{"compound": "antipolar orthorhombic (Pbca) ZrO2 with Y on 12.5% of the cation sites and compensating vacancies on 3.12% of the O sites, with the dopants filling adjacent cation planes in turn, normal to the polar phase's b axis", "system": "stress-free, Zr28Y4O62 cell", "method": "r²SCAN+rVV10", "shortest edge length of the pseudo-cubic unit cell [Å]": 5.089, "intermediate-length cell edge in the pseudocubic setting [Å]": 5.130, "longest pseudocubic axis [Å]": 5.254}
{"compound": "tetragonal (P42/nmc) HfO2 with Gd on 6.25% of the cation sites and compensating vacancies on 1.56% of the O sites", "system": "clamped to the polar phase's (111) plane at -2% biaxial strain, in its own lowest orientation, one quasi-random Hf30Gd2O63 cell", "method": "GGA-PBEsol", "remark": "not checked against measurements; the tetragonal cell is distorted, and is tetragonal only on average", "shortest edge length of the pseudo-cubic unit cell [Å]": 5.078, "intermediate-length cell edge in the pseudocubic setting [Å]": 5.109, "longest pseudocubic axis [Å]": 5.217}
{"compound": "antipolar orthorhombic (Pbca) Hf0.5Zr0.5O2 with Ce on 6.25% of the cation sites", "system": "clamped to the polar phase's (111) plane at +1% biaxial strain, in its own lowest orientation, one quasi-random Hf15Zr15Ce2O64 cell", "method": "DFT-LDA", "remark": "not checked against measurements", "shortest edge length of the pseudo-cubic unit cell [Å]": 5.032, "intermediate-length cell edge in the pseudocubic setting [Å]": 5.058, "longest pseudocubic axis [Å]": 5.228}
{"compound": "P42/nmc tetragonal ZrO2 containing 37.5% cerium on the metal sites", "system": "stress-free, one quasi-random Zr20Ce12O64 cell", "method": "DFT-LDA", "shortest edge length of the pseudo-cubic unit cell [Å]": 5.158, "intermediate-length cell edge in the pseudocubic setting [Å]": 5.161, "longest pseudocubic axis [Å]": 5.188}
{"compound": "charge-compensated Lu-doped HfO2, space group Pbcn (No. 60), 6.25% cation-site doping, 1.56% of O sites vacant", "system": "stress-free, one quasi-random Hf30Lu2O63 cell", "method": "r²SCAN", "remark": "not checked against measurements", "shortest edge length of the pseudo-cubic unit cell [Å]": 4.933, "intermediate-length cell edge in the pseudocubic setting [Å]": 5.232, "longest pseudocubic axis [Å]": 5.717}
{"compound": "charge-compensated Y-doped tetragonal ZrO2 (P42/nmc) with Y on 6.25% of cation sites and vacancies on 1.56% of O sites", "system": "clamped to the polar phase's (111) plane at -2% biaxial strain, in its own lowest orientation, one quasi-random Zr30Y2O63 cell", "method": "r²SCAN", "remark": "not checked against measurements", "shortest edge length of the pseudo-cubic unit cell [Å]": 5.095, "intermediate-length cell edge in the pseudocubic setting [Å]": 5.106, "longest pseudocubic axis [Å]": 5.228}
{"compound": "antipolar orthorhombic (Pbca) ZrO2 doped with 6.25 cat.% Sc, charge-compensated by oxygen vacancies on 1.56% of the O sites", "system": "clamped to the polar phase's (001) plane at -1% biaxial strain, in its own lowest orientation, one quasi-random Zr30Sc2O63 cell", "method": "DFT-LDA", "remark": "not checked against measurements", "shortest edge length of the pseudo-cubic unit cell [Å]": 4.965, "intermediate-length cell edge in the pseudocubic setting [Å]": 5.068, "longest pseudocubic axis [Å]": 5.149}
{"compound": "tetragonal (P42/nmc) HfO2 with Zr on 75% of the cation sites, with the dopants filling adjacent cation planes in turn, normal to the polar phase's b axis", "system": "stress-free, Zr24Hf8O64 cell", "method": "DFT-LDA", "shortest edge length of the pseudo-cubic unit cell [Å]": 5.024, "intermediate-length cell edge in the pseudocubic setting [Å]": 5.025, "longest pseudocubic axis [Å]": 5.109}